First-principles data

crystal & symmetry & theory & result \\
\hline
orthorhombic Cs$_{4}$CuO$_{3}$ & #63 & DFT (r2SCAN) & density 4.11 g/cm³; energy above competing phases 166 meV/atom; cohesive energy 2.87 eV/atom; states at Fermi level 0.19 per eV per atom \\
orthorhombic NpRh$_{2}$Si$_{2}$ & #69 & DFT-PBE & largest atomic moment 3.48 μB; magnetisation 0.00 T; size of the spin polarisation at Fermi level 0.0 %; lead of parallel spins over the best other order -94 meV per magnetic atom \\
Cu2Cd3P10 & R3m & DFT-PBE & magnetic moment 0.0 μB per atom \\
tetragonal Ca$_{2}$H(BH$_{4}$)$_{3}$ & #119 & DFT (r2SCAN) & formation energy -0.4 eV per atom \\